amorphous In2O3, In atom (bonded to 5 O; 2.96 Å from the defect) at interstitial H (charge +1; as a hydroxyl; nearest metals In at 2.5 Å, In at 2.6 Å, In at 2.6 Å, In at 3.0 Å and In at 3.4 Å); DFT (r2SCAN) (remark: not checked against measurements; a learned potential made the glass; without the cell's charged background, about 0.2 eV higher per unit of positive charge; with the core hole its sign may differ); In 1s binding energy shift in the initial-state approximation, relative to the In mean in the pristine film 0.44 eV; ΔE_B(In 1s, initial state) with respect to the same site in the defect-free cell 0.18 eV
bare Ir(111) substrate, ordered monolayer of the thiol C11H22S (R-SH → RS* + ½ H2, R = undec-10-enyl), 5.24 molecules/nm², 1 per cell; optB88-vdW on rev-vdW-DF2 geometries (remark: not checked against measurements; noisy by about 0.05 eV); work function of the unfunctionalized surface 5.77 eV
cubic Y2O3 (Ia-3), silicon incorporated on the yttrium sublattice paired with calcium incorporated on the yttrium sublattice, charge -1, spin 1/2, on the Y site with 6 O at a mean 2.28 Å and the Y site with 6 O at a mean 2.28 Å, about C1 symmetry, nucleus: O with 1 Si at 1.66 Å and 3 Y at 2.52 to 2.68 Å, 2.66 Å from the atom with the most spin; PBEsol on HSE06 geometries (remark: this charge is never the stable one); ¹⁷O isotropic hyperfine coupling constant -32.9 MHz; A_dip(¹⁷O) (A∥ = A_iso + 2A_dip) -1.39 MHz; ¹⁷O nuclear quadrupole coupling e²Qq/h -3.72 MHz; local spin population from Voronoi analysis 0.045 electrons
dissociation of adsorbed cyclo[CCHCH(O)CHCH] into cyclo[CCCHCH(O)CH]* and H* on Rh(100); r2SCAN+rVV10//rev-vdW-DF2 (remark: not checked against measurements); surface reaction energy ΔE, each adsorbate in its own cell 0.07 eV
ferroelectric orthorhombic HfO2, strontium incorporated on the hafnium sublattice paired with silicon incorporated on the hafnium sublattice, charge -2, C1 symmetry, local vibrational mode: the 2nd highest of 3; HSE06 at r2SCAN's lattice (remark: its lab check passed, but had no case like this); vibrational frequency in the harmonic approximation 847 1/cm
Ag (Fm-3m), cobalt impurity atoms dissolved; DFT (r2SCAN) (remark: this method missed its lab check on differences between solutes); equilibrium activation enthalpy of vacancy-assisted diffusion, with its most stable site as the zero of energy 1.52 eV
amorphous indium gallium zinc oxide with an atomic ratio of In:Ga:Zn = 2:1:1, O atom (bonded to 3 In and 1 Ga; 2.92 Å from the defect) at two interstitial H from a split H2 (charge 0; as one H on metal and a hydroxyl; the metals nearest to either H are In at 1.7 Å, Zn at 2.5 Å, Ga at 2.6 Å, In at 2.6 Å and Ga at 3.0 Å); HSE06 on r2SCAN geometries (remark: such values missed their lab check; a learned potential made the glass; the structure isn't a minimum in HSE06); ¹⁷O quadrupolar coupling constant C_Q 1.41 MHz
reaction tmm* → CH2C(CH)CH2* + H* on Al/Ru-terminated RuAl(110), tmm: trimethylenemethane; r2SCAN+rVV10//rev-vdW-DF2 (remark: the same calculation in rev-vdW-DF2 missed its lab check; the slab's lower magnetic state isn't used); activation energy from the adsorbed reactant 0.42 eV
beta-Ga2O3 (C2/m), technetium incorporated on the gallium sublattice, charge +1, spin 3/2, on the Ga site with 6 O at a mean 2.00 Å, about Cs symmetry, nucleus: Ga with 4 O at 1.82 to 1.86 Å, 3.38 Å from the atom with the most spin, mean of 2 alike, the lower in isotropic coupling's size of 2 such; PBEsol on HSE06 geometries; C_Q(⁶⁹Ga) -20.2 MHz; local spin population from Voronoi analysis 0.006 electrons
hydrolytic cleavage of the germanium–oxygen bond of the GeO2 model compound Ge(OH)3-OGe(OH)3 by H2O in an aqueous medium, 1 further explicit water, in pure water, associative path; r2SCAN-D4/SMD//B3LYP-D4 (remark: this method missed its lab check; the change with temperature is unreliable); log₁₀(k_TST/s⁻¹) per bond (pure H₂O, 80 °C) 3.4; log₁₀(k_TST/s⁻¹) per bond (pure H₂O, 160 °C) 3.6
ZnTe, lead incorporated on the zinc sublattice, atoms exchanged with reservoirs of the pure elements; rev-vdW-DF2 with HSE06 band edges (remark: not checked against measurements); E_form (E_F at midgap) 1.64 eV; q minimizing the formation energy E_f(q) at E_F = E_g/2 above the VBM 0.00 e
N-on-C substitutional center near the interface of SiO2 with the polar basal planes of 4H-SiC, 4H-SiC(0001)/SiO2, Si face, interface 1, 3.9 Å inside the SiC, site coordination 4 Si; TASK (remark: one site in one model; a metastable level in HSE06; a charge may be bound only by the small cell; the same calculation in HSE06 missed its lab check); trap energy E_T − E_V for the 0/-1 transition, with E_V of 4H-SiC 2.61 eV
amorphous Nb2O5, reaction Nb-O + H2S → Nb-SH + H-O of one molecule with one Nb-O bond, at one 2.01 Å bond picked as typical, with the attacked Nb bonded to 5 O, and the leaving O to 2 Nb at an angle of 141° to the bond; rev-vdW-DF2 on r2SCAN+rVV10 geometries (remark: not checked against measurements; a learned potential made the glass; other bonds change too; the search is unsure in glasses with a metal); energy of the unreacted molecule adjacent to the bond vs. the isolated molecule and guest-free glass 0.03 eV
SiC (F-43m), interstitial F at the perfect screw dislocation, Burgers vector 1/2⟨110⟩, line along ⟨110⟩, core structure: glide set, reconstructed with a double period, one defect per 12.3 Å of line; DFT (r2SCAN); shortest bond length of F at the dislocation core in the +1 charge state 1.79 Å; Löwdin charge on F at the dislocation core in charge state +1 -0.41 e; lowest-energy site to core center distance (q = +1) 0.3 Å; excess Voronoi volume, in the undecorated dislocation core, of the lowest-energy site for defect charge +1 4.0 %
Ga on Si's site near the interface of SiO2 on the polar faces of Al0.25Ga0.75N, 5.8 Å into the amorphous SiO2 from interface 2, the N face, (000-1), of Al0.25Ga0.75N against SiO2, at a site bonded to 4 O; HISS (remark: one site in one model; includes a wider rearrangement of the stack; involves a charge at which the stack's own anions bond to each other; the same calculation in HSE06 missed its lab check); +1/-1 trap level above the Al0.25Ga0.75N valence band edge 1.18 eV
CuAu-ordered GaAlAs2, rhodium incorporated on the aluminum sublattice, chemically ordered alloy; hybrid DFT (HSE06) (remark: less sure for a partly filled d or f shell); (1+/0) CTL above the VBM 0.46 eV; (1+/0) CTL below the CBM 1.38 eV; (0/1−) CTL above the VBM 0.85 eV; (0/1−) CTL below the CBM 0.99 eV
amorphous indium gallium zinc oxide with an atomic ratio of In:Ga:Zn = 4:1:1, O atom (bonded to 4 In at 2.10 to 2.22 Å), defect-free, melt-quenched sample 5; HSE06 on r2SCAN geometries (remark: such values missed their lab check; a learned potential made the glass); ¹⁷O quadrupolar coupling constant C_Q -1.92 MHz
NbN (P-6m2), interstitial iron atom; DFT (r2SCAN); Bader charge on Fe -0.16 e; local magnetic moment on Fe 0.67 μ_B; V_rel 14.2 Å3; minimum Fe-N distance 1.80 Å; minimum Fe-Nb distance 2.31 Å
reactant complex of the gas-phase abstraction Ru(cod)(CO)3 + OH → Ru(cyclo[CH2CH2CHCHCH2CHCHCH])(CO)3 + H2O, doublet; cod: 1,5-cyclooctadiene; ωB97X-D3(BJ); length of the C–H bond that is cleaved in the reaction 1.10 Å; Mayer bond order of the C–H bond broken in the reaction 0.92; oxygen–hydrogen distance for the bond that the reaction forms 2.22 Å; Mayer bond order for the oxygen–hydrogen bond established in the course of the reaction 0.00
H-terminated Ge(110) (one H per surface Ge atom), etch step (*Ge)(*GeH)GeBr2 → the surface without it + GeBr2(g) (GeBr2 leaving; once the site has reacted with 1 HBr), A_cell = 1.36 nm²; transition-state theory on HSE06-D3(BJ)//r2SCAN+rVV10 with a ωB97M-V cluster correction (remark: r2SCAN+rVV10 missed its lab check on barriers); log₁₀[k(25 °C)/s⁻¹] for the barrier-crossing step -5.8; log₁₀[k(250 °C)/s⁻¹] for the barrier-crossing step 2.8; log₁₀[k(600 °C)/s⁻¹] for the barrier-crossing step 7.4
amorphous gallium-zinc oxide (2:1 Ga:Zn), O atom (bonded to 3 Ga; 3.36 Å from the defect) at interstitial H (charge +1; as a hydroxyl; nearest metals Ga at 2.5 Å, Ga at 2.6 Å, Ga at 2.7 Å, Zn at 2.9 Å and Ga at 2.9 Å); LAK on r2SCAN geometries (remark: such values missed their lab check; a learned potential made the glass; includes a lasting rearrangement of the glass); ¹⁷O quadrupolar coupling constant C_Q 4.62 MHz
second intermediate in the aqueous cleavage of the Ge-Ge bond of Ge(OH)F2-GeH3 (a cluster model of germanium) by water, 3 further explicit waters, in pure water, associative path; at this point: with the bond broken and a new group on the center; ωB97M-V/SMD//B3LYP-D4; IAO atomic charge at the Ge centre 1.91 e; IAO charge on the leaving Ge -0.30 e
c-BAs, interstitial iron atom, +1 charge state with 3 unpaired e⁻; DFT (PBEsol) (remark: its small supercell probably lowers the symmetry; rough, as its electronic state depends on the k-points); Fe–As distance (6th nearest As atom) 2.51 Å
amorphous In-Ga-Zn oxide (In:Ga:Zn = 1:1:2), O atom (bonded to 1 In, 1 Ga and 1 Zn; 2.97 Å from the defect) at an O vacancy holding two H (charge +2; as one H on metal and a hydroxyl; the missing O was bonded to 1 In, 1 Ga and 2 Zn; nearest metals Zn at 2.0 Å, Zn at 2.0 Å, In at 2.2 Å, Ga at 2.4 Å and Zn at 3.4 Å); DFT (r2SCAN) (remark: such values missed their lab check; a learned potential made the glass); ¹⁷O quadrupolar coupling constant C_Q 5.38 MHz; quadrupolar asymmetry parameter η_Q 0.60
Cu3Pd(111) surface (Pm-3m), L1₂ structure, 17.0-Å-thick slab relaxed in the 1×1 cell, cleavage between layers separated by 2.12 Å, mixed Cu/Pd outer layers on both sides, the Pd atom lying 2.14 Å below the outermost atom; DFT (r2SCAN); outward displacement from the ideal bulk position 0.00 Å; in-plane shift Δr_∥ from the bulk lattice site 0.00 Å; Bader charge -0.36 e; minimum Pd-Cu distance 2.58 Å
α-cristobalite SiO2(101) with 2.4 OSiMe3 and 2.4 OH per nm², band of the antisymmetric deformation of CH3 bonded to Si (6 modes per cell) at the reacting site after the step O-H* + HfCl4 → O-HfCl3* + HCl, 1.6 nm² cell; rev-vdW-DF2 (remark: not checked against measurements; one of several forms of this termination; the product may have lower forms); IR intensity per cell with the field normal to the surface 4.4 km/mol
excess oxygen atom in a-Pd80Si20, average over simulation cells, without tunneling correction; r2SCAN + harmonic transition-state theory (remark: not checked against measurements; for H in metallic glasses such barriers are mostly above the measured ones; a learned potential made the glass; may be off by several orders of magnitude); decimal logarithm of diffusivity D in m²·s⁻¹ at T = 25 °C -31.1; decimal logarithm of diffusivity D in m²·s⁻¹ at T = 100 °C -26.2; decimal logarithm of diffusivity D in m²·s⁻¹ at T = 400 °C -17.6
adsorbate-free Pd(111), Al atom (in C2H6Al; bonded to 2 C, and to 3 Pd of the surface) of the adsorbed product of the step AlMe3 → AlMe2* + Me*, adsorbed at a surface density of 0.95 × 10¹⁴ per cm²; r2SCAN ΔSCF on r2SCAN+rVV10 geometries (remark: its lab check passed, but had no case like this; its calibration, in a metal, may not carry over; the product may have lower forms); Al 2p3/2 binding energy (referenced to the Fermi level, calibrated to one measured line) 72.57 eV
amorphous indium gallium zinc oxide with an atomic ratio of In:Ga:Zn = 2:1:3, O atom (bonded to 2 In and 2 Zn; 2.82 Å from the defect) at an O vacancy holding two H (charge +2; as one H on metal and a hydroxyl; the missing O was bonded to 4 In; nearest metals In at 2.2 Å, In at 2.2 Å, In at 2.5 Å, Zn at 3.0 Å and In at 3.1 Å); LAK on r2SCAN geometries (remark: such values missed their lab check; a learned potential made the glass; includes a lasting rearrangement of the glass); ¹⁷O quadrupolar coupling constant C_Q 2.59 MHz
N2O(ads) → N2(ads) + O(ads) on Ru(0001) with 2.9 nm⁻² of preadsorbed trimethylenemethane, 1.02 nm² cell, tmm: trimethylenemethane; harmonic transition-state theory on optB88-vdW//rev-vdW-DF2 (remark: the same calculation in rev-vdW-DF2 missed its lab check on clean surfaces' barriers; the saddle has no imaginary mode on a rigid slab; the saddle is mainly another motion than the bond's breaking); log10 k_f(200 °C) in s⁻¹ 11.2; log10 k_f(300 °C) in s⁻¹ 11.6; log10 k_f(400 °C) in s⁻¹ 11.9; lg(k_rev/s⁻¹) at 300 °C, site-normalised, unit coverages -11.3; log10 γ (reaction probability per gas-phase collision with the surface, no blocking by the layer, 300 °C) 0.0
outward migration of C at the FM Co(0001) surface, 2.1 C atoms/nm², from the lowest-energy site at a depth of 2.15–4.3 Å to the lowest-energy site within 2.15 Å below the surface; rev-vdW-DF2 (remark: this method missed its lab check; a lower route may have been missed); effective barrier for the overall process, ZPE not included 1.83 eV; shift in activation energy due to zero-point vibrations -0.03 eV; preexponential factor A at 300 °C 8.6e+12 s⁻¹
InGaZnO4 (P2/m), zinc vacancy paired with aluminum incorporated on the zinc sublattice, ordered cations, spin moment of 1 μB in the 0 charge state and 0 μB in the -1 charge state; HISS + one-dimensional multiphonon theory with HSE06 coupling (remark: one charge is never the lowest (negative U); the carrier changes its orbital on the way; from an extrapolated curve; near or past the s-wave limit, so it only shows fast capture; such values missed their lab check badly, and real capture can be far faster); hole trapping cross-section at room temperature, direct multiphonon mechanism, trap charge -1 before capture 1.3e-13 cm²